Sn-doped Si₃Ge (P-4m2, 1.04% of Si sites substituted, 3.8×10²⁰ cm⁻³) (ordered alloy, neutral dopants (periodic supercell), site neighbored by 2 Si and 2 Ge, pristine r2SCAN lattice, site symmetry mm2) was studied in DFT (r2SCAN) (remark: not checked against measurements; another form is close in energy, and other methods may prefer it), where its interatomic distance from Sn averaged over its first nearest neighbors (1NN) equals 2.546 angstrom, its shortest Sn nearest-neighbor distance equals 2.531 angstrom, its longest bond length around Sn equals 2.560 angstrom, its Sn displacement from the substitutional site equals 0.00 angstrom, its avg. NN bond length of the replaced host atom (undoped) equals 2.379 angstrom and its mean linear strain ε_lin if the fixed-cell constraint were released equals 0.154 %.